Simulation summary

r2SCAN+rVV10 predicts that a C atom (in C4H10OSi; bonded to 2 H, C and Si) of the adsorbed product of the step O-H* + O-Si(nPr)(OMe)2* → (O)2Si(nPr)(OMe)* + MeOH (earlier: Si(nPr)(OMe)3 binds at O-H and loses OMe as MeOH) on amorphous SiO₂ with 4.1 OH groups/nm² (adsorption density 0.69 nm⁻²) (remark: one small patch, and a learned potential made the glass; the surface is metastable, as it has a lower form; the product may have lower forms) has a bond length d(C-H) of 1.10 Å, a C–C bond length of 1.53 Å, a bond length d(C-Si) of 1.84 Å and a height relative to the topmost heavy atom of the surface before adsorption of 2.0 Å.